Calculated properties

We ran r2SCAN meta-GGA on Fr2NbSeICl4 [I4mm, tetragonal] (remark: doubtful: two programs disagree under PBEsol) and found that its lattice constant c is 10.63 Å.
When Cu5S2SeTe2 [R3m, rhombohedral] is calculated with r2SCAN meta-GGA (remark: doubtful: two programs disagree under PBEsol), the lattice constant c is 49.49 Å.
We ran HSE06 hybrid DFT on Nb2FePtSn2 [I-42d] (-3% biaxial strain in the (100) plane) and found that its lattice constant c is 11.69 Å, its density is 10.38 g/cm³, its mean distance to the nearest neighbour is 2.557 Å, its shortest distance from Sn to its first shell of neighbours is 2.554 Å, its longest distance from Sn to its first shell of neighbours is 3.352 Å and its strain normal to the (100) plane is 2.758 %.
We ran r2SCAN meta-GGA on Mg2SSe [P-4m2] (+1% biaxial strain in the (100) plane) and found that its lattice constant c is 5.845 Å, its density is 2.694 g/cm³, its mean distance to the nearest neighbour is 2.496 Å, its shortest distance from S to its first shell of neighbours is 2.472 Å, its longest distance from S to its first shell of neighbours is 2.482 Å and its strain normal to the (100) plane is -0.847 %.
When γ-indium(II) selenide (-0.8% [11-20] uniaxial strain) is calculated with r²SCAN+D3(BJ), the lattice constant c is 25.36 Å, the density is 5.462 g/cm³, the mean distance to the nearest neighbour is 2.640 Å, the shortest distance from In to its first shell of neighbours is 2.640 Å, the longest distance from In to its first shell of neighbours is 2.786 Å and the mean transverse strain is 0.218 %. Measurements on unstrained InSe (rhombohedral, R3m) find c = 25 Å and a density of 5.59 g/cm³.
When the copper silver cobalt bromide CuAgCoBr4 [I-4, tetragonal] (+1.5% [110] uniaxial strain) is calculated with HSE06 hybrid DFT, the lattice constant c is 10.95 Å, the density is 4.403 g/cm³, the mean distance to the nearest neighbour is 2.480 Å, the shortest distance from Ag to its first shell of neighbours is 2.728 Å and the longest distance from Ag to its first shell of neighbours is 2.728 Å.
We ran r2SCAN meta-GGA on NbRuSi [P-6m2] (+3% biaxial strain in the (10-10) plane) and found that its lattice constant c is 3.000 Å, its density is 8.029 g/cm³, its mean distance to the nearest neighbour is 2.520 Å, its shortest distance from Ru to its first shell of neighbours is 2.390 Å, its longest distance from Ru to its first shell of neighbours is 2.449 Å and its strain normal to the (10-10) plane is -2.317 %.
We ran HSE06 hybrid DFT on ilmenite-type sodium manganese trichloride (biaxial ε_∥ = -3%, (11-20) plane) and found that its lattice constant c is 18.18 Å, its density is 2.663 g/cm³, its mean distance to the nearest neighbour is 2.550 Å, its shortest distance from Cl to its first shell of neighbours is 2.500 Å, its longest distance from Cl to its first shell of neighbours is 2.893 Å and its strain normal to the (11-20) plane is 2.737 %. Experiment gives unstrained NaMnCl3 (ilmenite type, R-3) a = 6.591, c = 18.627 Å (single crystal, single-crystal X-ray diffraction) and a density of 2.62 g/cm³ (293 K, immersion in toluene).